Computed values

r2SCAN meta-GGA gives the 193Ir Mössbauer spectrum of Zr6IrPt [I4/mmm] a quadrupole splitting (Ir) of -3.08 mm/s, a field gradient Vzz (Ir) of -20.0 ×10²¹ V/m² and a field gradient's asymmetry (Ir) of 0.00.
r²SCAN+U+rVV10 shifted to the HSE06 gap predicts that Cs3CuMn2Cl9 [C2/m] has a direct absorption at 589 nm of 19 per μm.
r²SCAN+U gives CuNi2O4 [Fd-3m] a permittivity at 633 nm (ε1) of -1.7.
r2SCAN meta-GGA gives the 197Au Mössbauer spectrum of Au6Sn12Ge [R-3] a quadrupole splitting (Au) of -0.25 mm/s, a field gradient Vzz (Au) of -2.21 ×10²¹ V/m² and a field gradient's asymmetry (Au) of 0.64.
r2SCAN meta-GGA predicts that the 193Ir Mössbauer spectrum of YbIr3B2 [P6/mmm] has a quadrupole splitting (Ir) of -0.84 mm/s, a field gradient Vzz (Ir) of -4.95 ×10²¹ V/m² and a field gradient's asymmetry (Ir) of 0.83.
r2SCAN meta-GGA predicts that moganite-type AlPO4 (absolute temperature 600 K) has a median speed (heat carriers along the best direction) of 2.6 km/s and a median lifetime (heat carriers along the best direction) of 4.1 ps.
r²SCAN+rVV10 with HSE06 band edges gives an orthorhombic TlI(001)/cubic LaP(100) junction (remark: this method missed its lab check) a conduction offset (film less substrate) of 0.93 eV.
r2SCAN meta-GGA gives V4NiAuC2 [P-6m2] a quadrupole coupling size (Au) of 224 MHz, a highest NQR line (Au) of 112 MHz and a field gradient Vzz (C) of 0.05 ×10²¹ V/m².
r²SCAN + SOC gives CoNi5Zn4 [P4/mmm] a magnetic anisotropy constant of -0.014 MJ/m³ and a magnetic anisotropy energy of -0.0033 meV per magnetic atom.
r2SCAN meta-GGA gives the 197Au Mössbauer spectrum of PdAuGa [P-62m] a quadrupole splitting (Au) of -1.11 mm/s, a field gradient Vzz (Au) of -10.1 ×10²¹ V/m² and a field gradient's asymmetry (Au) of 0.49.
GW (G0W0 from HSE06) predicts that Ag2CdSnTe2Se2 [Fmm2] has a theoretical least direct gap of 0.71 eV.
r2SCAN meta-GGA gives ScAu2Al2 [I4/mmm] a quadrupole coupling size (Au) of 265 MHz and a highest NQR line (Au) of 132 MHz.